Computed values

CoLaH3 [Pm-3m] | r²SCAN | density ρ 6.66 g cm⁻³ | cohesive energy Ec 3.53 eV/atom | total DOS at the Fermi energy 0.395 per eV per atom
CdGeP2S6 [Pc] | r2SCAN+rVV10 | density ρ 3.46 g cm⁻³ | energy above the convex hull of competing phases 65 meV per atom | cohesive energy Ec 3.46 eV/atom
zircon-type lutetium arsenate | r²SCAN | density ρ 6.91 g cm⁻³ | energy above the convex hull of competing phases -207 meV per atom | cohesive energy Ec 5.67 eV/atom
NaRh2O4H [P-3m1] | r²SCAN | density ρ 6.14 g cm⁻³ | energy above the convex hull of competing phases 26 meV per atom | cohesive energy Ec 4.37 eV/atom
niobium dioxyfluoride [P-6m2] | r2SCAN+rVV10 | density ρ 3.68 g cm⁻³ | cohesive energy Ec 6.39 eV/atom; vs lab value: NbO2F (Pm-3m): density 4 g/cm³
ThLa3Sb2 [P-4m2] | r²SCAN | density ρ 7.48 g cm⁻³ | cohesive energy Ec 4.75 eV/atom | total DOS at the Fermi energy 0.885 per eV per atom
CdRb2GeO4 [I-4] | r²SCAN | density ρ 4.89 g cm⁻³ | energy above the convex hull of competing phases -4 meV per atom | cohesive energy Ec 3.96 eV/atom
K2CO2(CO3) [Amm2] | r²SCAN | density ρ 2.32 g cm⁻³ | cohesive energy Ec 5.11 eV/atom
HfCrB4 [Cmmm] | r²SCAN | density ρ 8.54 g cm⁻³ | energy above the convex hull of competing phases 22 meV per atom | cohesive energy Ec 6.46 eV/atom | total DOS at the Fermi energy 0.24 per eV per atom
spinel CdY2Se4 [Fd-3m] | r2SCAN+rVV10 | density ρ 5.05 g cm⁻³ | energy above the convex hull of competing phases 3 meV per atom | cohesive energy Ec 4.74 eV/atom
PtSbTe [P213] | r²SCAN | density ρ 10.26 g cm⁻³ | energy above the convex hull of competing phases 51 meV per atom | cohesive energy Ec 3.93 eV/atom | total DOS at the Fermi energy 0.43 per eV per atom
chlorotrifluoromethane [Cmc21] | rev-vdW-DF2 | density ρ 2.04 g cm⁻³ | energy above the convex hull of competing phases 20 meV per atom
RuRe2WNb4 [I4/mmm] | r²SCAN | density ρ 13.14 g cm⁻³ | energy above the convex hull of competing phases -2 meV per atom | cohesive energy Ec 7.17 eV/atom | total DOS at the Fermi energy 0.30 per eV per atom
SnAu2Na2 [R-3m] | PBEsol | density ρ 9.23 g cm⁻³ | total DOS at the Fermi energy 0.29 per eV per atom
Sr2Au5Cd6O2 [I4/mmm] | r2SCAN+rVV10 | density ρ 11.18 g cm⁻³ | energy above the convex hull of competing phases 69 meV per atom | cohesive energy Ec 3.34 eV/atom | total DOS at the Fermi energy 0.19 per eV per atom
FeBeK2F6 [I4/mmm] | r2SCAN+U | density ρ 3.62 g cm⁻³ | energy above the convex hull of competing phases 111 meV per atom